First-principles data

harmonic transition-state theory on r²SCAN+rVV10//rev-vdW-DF2 gives the reaction RhCl* + H* → Rh* + HCl* on Si-terminated MnP-type RhSi(011) (axes b < a < c) (remark: the same calculation in rev-vdW-DF2 missed its lab check on barriers) a log10 of the forward rate constant in s⁻¹ at 200 °C, per site at unit coverages of -2.9, a log10 of the forward rate constant in s⁻¹ at 300 °C, per site at unit coverages of 0.0, a log10 of the forward rate constant in s⁻¹ at 400 °C, per site at unit coverages of 2.1 and a common logarithm of the rate constant of the back reaction in s⁻¹ per site, at 300 °C and unit coverages of 12.2.

PBEsol on r²SCAN+rVV10 geometries gives a free-standing (001) film of 2 cation layers cut from polar orthorhombic (Pca21) ZrO2 (polar axis c, in-plane lattice relaxed, with areas as cut, bare, faces named by its polarization as cut) (remark: not checked against measurements; the film left that phase as it relaxed, and what it became depends on the search) a slab energy in excess of the bulk crystal divided by the total area of both surfaces of 0.705 J m⁻², an energy above the bulk monoclinic (P21/c) polymorph of 639.5 meV per cation and an E_vac(P+ face) − E_vac(P− face) of 0.00 eV.